{"compound": "a free-standing (110) film of 6 cation layers cut from tetragonal (P42/nmc) ZrO2", "system": "indexed on a 3.6 × 3.6 × 5.2 Å cell, at -1.5% biaxial strain, bare", "method": "r²SCAN+rVV10", "remark": "not checked against measurements; it may have no barrier to the lower form; only metastable", "mean cation Bader charge in cation layer 1 (counted from the surface, mean of both faces) [e]": 2.60, "mean cation Bader charge in cation layer 2 (counted from the surface, mean of both faces) [e]": 2.68, "mean cation Bader charge in cation layer 3 (counted from the surface, mean of both faces) [e]": 2.68}
{"compound": "low-density a-InGaZnO₄ model with ρ = 5.24 g·cm⁻³", "system": "O atom (bonded to 1 In, 1 Ga and 1 Zn; 2.82 Å from the defect) at an O vacancy holding two H (charge +2; as one H on metal and a hydroxyl; the missing O was bonded to 2 Ga and 1 Zn; nearest metals Ga at 1.8 Å, Zn at 2.0 Å, Ga at 2.7 Å, Zn at 3.1 Å and Zn at 3.6 Å)", "method": "r2SCAN", "remark": "not checked against measurements; a learned potential made the glass; without the cell's charged background, about 0.2 eV higher per unit of positive charge; with the core hole its sign may differ", "initial-state O 1s binding-energy shift (relative to its element's mean in the defect-free film) [eV]": -0.17, "initial-state O 1s binding-energy shift (relative to the same atom without the defect) [eV]": 0.21}
{"compound": "amorphous Al2SiO5", "system": "reaction Si-O + NH3 → Si-NH2 + H-O of one molecule with one Si-O bond, at one 1.61 Å bond picked as typical, with the attacked Si bonded to 4 O, and the leaving O to 1 Si and 1 Al at an angle of 150° to the bond", "method": "PBE0-D3(BJ) on r²SCAN+rVV10 geometries", "remark": "barely checked against measurements; a learned potential made the glass; other bonds change too; probably about 0.2 eV too low, to judge by coupled cluster on molecules; the search is unsure in glasses with a metal; the highest of 2 saddles; the attacked bond doesn't fully break; a higher saddle may lie on the way", "transition-state energy (relative to the free gas and the empty glass) [eV]": 2.40}
{"compound": "CH₃C(O)CC(CH₃)O* + O* → CH₃C(O)CC(CH₂)O* + OH* on Mo(110)", "method": "rev-vdW-DF2", "remark": "not checked against measurements", "reaction energy (each species adsorbed separately) [eV]": 0.92}
{"compound": "the reaction Al(C2H5)3* + RuCl4* → Al(C2H5)3Cl* + RuCl3* on Al-terminated RuAl(100)", "method": "harmonic transition-state theory on RPBE//rev-vdW-DF2", "remark": "close to its periodic image, so may depend on the cell's size; only an estimate, as no saddle converged", "log10 of the forward rate constant in s⁻¹ (200 °C, per site at unit coverages)": 7.0, "log10 of the forward rate constant in s⁻¹ (300 °C, per site at unit coverages)": 8.1, "log10 of the forward rate constant in s⁻¹ (400 °C, per site at unit coverages)": 8.8}
{"compound": "amorphous Si₂N₂O with surface coverages of 1.7 nm⁻² for NH₂, 3.4 nm⁻² for OH and 3.4 nm⁻² for NH", "system": "reaction N-H* + AsH3 → N-AsH2* + H2, supercell area 1.18 nm², p_gas = 10 Pa", "method": "transition-state theory on rev-vdW-DF2//r²SCAN+rVV10", "remark": "this method missed its lab check on sticking probabilities; its edge-sharing tetrahedra may be unusually reactive; one patch of a glass that a learned potential made; the slab has a lower form; with estimated vibrations", "log10 of the net rate per site in s⁻¹, ignoring competing reactions (150 °C)": -21.4, "log10 of the net rate per site in s⁻¹, ignoring competing reactions (250 °C)": -17.1, "log10 of the net rate per site in s⁻¹, ignoring competing reactions (350 °C)": -14.2, "log10 of the net rate per site in s⁻¹, ignoring competing reactions (450 °C)": -12.1}
{"compound": "Ir(111) surface reaction step IrCl(CO)₃(s) + SiH₃(s) → Ir(CO)₃(s) + SiH₃Cl(s), with (s) denoting an adsorbed surface species", "method": "r²SCAN+rVV10//rev-vdW-DF2", "remark": "this method puts whole depositions too far uphill", "reaction energy (each species adsorbed separately) [eV]": 0.92}
{"compound": "adsorbed Al(CH₃CH(CH₃)O)(CH₃) on γ-TiAl(110) with Al termination", "method": "r²SCAN+rVV10//rev-vdW-DF2", "remark": "the same calculation in rev-vdW-DF2 missed its lab check; the slab's lower magnetic state isn't used", "formation energy (against Al(s), CH4(g), H2O(g) and H2(g)) [eV]": 0.29}
{"compound": "aqueous-phase deprotonation reaction C₂H₈NO⁺ → C₂H₇NO + H⁺", "system": "ligand, in any protonation state: ethanolamine", "method": "r²SCAN-D4/SMD//B3LYP-D4 with 12 explicit outer waters", "remark": "the method's mean absolute error on like measurements is 2.0 log units", "pKa at 25 °C": 7.5}
{"compound": "[1-210] symmetric tilt grain boundary with boundary plane (10-13) in hcp Zr", "method": "r2SCAN", "remark": "this method missed its lab check", "grain boundary energy [J/m²]": 0.324, "excess volume per area [Å]": 0.00}
{"compound": "amorphous Si3N4 with 4.3 NH2 and 4.3 NH per nm²", "system": "reaction N-H* + Hf(MeCp)2Me(OMe) → N-Hf(MeCp)2(OMe)* + CH4 (Hf(MeCp)2Me(OMe) = methoxo(methyl)bis(methylcyclopentadienyl)hafnium), 1.16 nm² cell, gas at 10 Pa", "method": "transition-state theory on optB88-vdW//r²SCAN+rVV10", "remark": "r2SCAN+rVV10 missed its lab check on sticking probabilities; its edge-sharing tetrahedra may be unusually reactive; one patch of a glass that a learned potential made; the slab has a lower form; with estimated vibrations", "log10 of the rate constant of the reaction from the adsorbed state in s⁻¹ (250 °C)": 1.6}
{"compound": "HfZrO4", "space_group": "Pc", "system": "vacancy of O, polar orthorhombic phase, Hf and Zr in alternate (001) planes, charge +2, on the O site with 2 Hf at 2.04 to 2.14 Å and 1 Zr at 2.17 Å, atom: Zr with 6 O at 2.02 to 2.19 Å, 2.4 Å from the defect", "method": "r²SCAN ΔSCF", "remark": "such values missed their lab check, which had only other elements", "core-level Zr 3d binding-energy shift (relative to the perfect crystal) [eV]": 0.31, "initial-state part of the Zr 3d shift (relative to the perfect crystal) [eV]": 0.31, "final-state (screening) part of the Zr 3d shift (relative to the perfect crystal) [eV]": 0.00}
{"compound": "single Mo adatom on a 1-ML pseudomorphic Rh overlayer on Ru(0001)", "method": "r²SCAN+rVV10", "remark": "this method missed its lab check on metal adatoms; the added element's arrangement is assumed", "adsorption energy from the free atom (negative if bound) [eV]": -4.320}
{"compound": "gas-phase dissociative ionization e⁻ + Te(vinyl)Cl → TeCl⁺ + C2H3 + 2 e⁻", "method": "PBE0-D3(BJ)//ωB97X-D3(BJ)", "remark": "not checked against measurements", "thermochemical threshold energy at 0 K [eV]": 11.43}
{"compound": "amorphous In-Zn mixed oxide with a molar In-to-Zn ratio of 1:2", "system": "Zn atom (bonded to 4 O at 1.88 to 2.03 Å), pristine structure from quench run 2", "method": "r2SCAN", "remark": "such values missed their lab check; a learned potential made the glass; the sign means little, as η is near 1", "quadrupole coupling C_Q of ⁶⁷Zn [MHz]": -23.1, "field-gradient asymmetry η": 0.95}
{"compound": "V_O defect in amorphous In-Ga-Zn oxide, In/Ga/Zn = 4/2/3", "system": "EF = E_CBM, μ = ½E(O₂)", "method": "HSE06 (relaxed in HSE06)", "remark": "a learned potential made the glass; not checked against measurements", "standard deviation over samples of the lowest formation energy plus long-range migration barrier (charge +2) [eV]": 0.18}